DFT results

formula & case & theory & remark & result \\
\hline
amorphous In-Zn oxide (In:Zn = 2:1) & Zn atom (neighbours O at 1.94, 1.95, 1.99 and 2.00 Å; nearest metal Zn at 2.78 Å; 6.76 Å from the defect) at an O vacancy holding one H (charge 0; as H on metal; the missing O was bonded to 2 In and 2 Zn; nearest metals Zn at 1.8 Å, Zn at 2.1 Å, In at 2.5 Å, In at 2.8 Å and In at 3.1 Å) & LAK on r2SCAN geometries & not checked against measurements; a learned potential made the glass; it may ionize in a larger cell; the isotropic part lacks core polarization; this form is never the stable one in HSE06 & a_iso(⁶⁷Zn) 20.7 MHz; ⁶⁷Zn hyperfine principal value (smallest in magnitude) 19.1 MHz; zinc-67 principal hyperfine parameter A of intermediate magnitude 19.6 MHz; largest-magnitude principal value of the ⁶⁷Zn hyperfine tensor 23.3 MHz \\
reduced-density amorphous InGaZnO4 (ρ = 5.53 g cm⁻³) & Zn atom (neighbours O at 1.89 and 1.92 Å; nearest metal Zn at 2.45 Å; 2.24 Å from the defect) with the most spin in its sphere at an O vacancy holding one H (charge 0; as H on metal; the missing O was bonded to 1 In and 2 Zn; nearest metals Zn at 1.5 Å, Zn at 2.2 Å, In at 2.3 Å, Ga at 3.0 Å and Zn at 3.4 Å) & HSE06 on r2SCAN geometries & not checked against measurements; a learned potential made the glass; it may ionize in a larger cell; the isotropic part lacks core polarization; this form is never the stable one in HSE06 & a_iso(⁶⁷Zn) 462 MHz; ⁶⁷Zn hyperfine principal value (smallest in magnitude) 450 MHz; zinc-67 principal hyperfine parameter A of intermediate magnitude 453 MHz; largest-magnitude principal value of the ⁶⁷Zn hyperfine tensor 483 MHz \\
amorphous oxide of Ga and Zn in the atomic ratio 1:5 & metal with the most spin at an O vacancy holding one H (charge 0; with one electron trapped on metals) & LAK on r2SCAN geometries & not checked against measurements; a learned potential made the glass; the isotropic part lacks core polarization; such forms are almost never the stable ones; most sites may ionize in a larger cell & ⟨A_iso(⁶⁷Zn)⟩ over 12 sites where that is Zn 409 MHz; A_iso(⁶⁷Zn), minimum over 12 sites where that is Zn 334 MHz; isotropic ⁶⁷Zn hyperfine coupling, highest of 12 sites where that is Zn 656 MHz; ⁶⁷Zn isotropic hyperfine constant a_iso, 1σ over 12 sites where that metal is Zn 96 MHz; isotropic ⁶⁷Zn hyperfine coupling (mean over the 3 sites where it's bonded to 2 O) 541 MHz; isotropic ⁶⁷Zn hyperfine coupling (mean over the 9 sites where it's bonded to 3 O) 364 MHz \\
amorphous phase of In-Ga-Zn-O with 2:1:3 cation stoichiometry & Zn atom (neighbours O at 1.85, 1.87 and 2.10 Å; nearest metal Zn at 2.64 Å; 2.03 Å from the defect) at an O vacancy with one H 3.5 Å away (charge 0; as H on metal; the missing O was bonded to 1 Ga and 3 Zn; the metals nearest to the vacant site are Zn at 1.6 Å, Zn at 2.0 Å, Zn at 2.0 Å, Zn at 2.2 Å and Zn at 3.2 Å) & HSE06 on r2SCAN geometries & not checked against measurements; a learned potential made the glass; the isotropic part lacks core polarization; this form is never the stable one in HSE06 & a_iso(⁶⁷Zn) 46.3 MHz; ⁶⁷Zn hyperfine principal value (smallest in magnitude) 38.1 MHz; zinc-67 principal hyperfine parameter A of intermediate magnitude 42.5 MHz; largest-magnitude principal value of the ⁶⁷Zn hyperfine tensor 58.1 MHz \\